Calculated properties

PBEsol on r²SCAN+rVV10 geometries predicts that a perovskite cell of 8 BaZrO3 units with co-substitution of 1 Zr by In and 1 O by F (lowest in energy of the configurations tested, no applied stress, space group Pm, referred to pseudocubic axes a ≤ b ≤ c) (remark: not checked against measurements; its symmetry isn't settled) has a mean Z*aa(Ba) of 2.69 e, an average Z*bb(Ba) of 2.75 e, an avg. Ba Born effective charge (BEC, cc component) of 2.78 e, a mean Z*aa(Zr) of 5.97 e, an average Z*bb(Zr) of 5.98 e and an avg. Zr Born effective charge (BEC, cc component) of 5.79 e.
PBEsol on r²SCAN+rVV10 geometries predicts that perovskite BaZrO3 with 1 Al for Zr and 1 Ta for Zr in 8 formula units (lowest arrangement found, stress-free, space group Pm-3m, pseudocubic axes a ≤ b ≤ c) (remark: not checked against measurements) has a mean Z*aa(Ba) of 2.76 e, an average Z*bb(Ba) of 2.76 e, an avg. Ba Born effective charge (BEC, cc component) of 2.76 e, a mean Z*aa(Zr) of 6.07 e, an average Z*bb(Zr) of 6.07 e and an avg. Zr Born effective charge (BEC, cc component) of 6.07 e.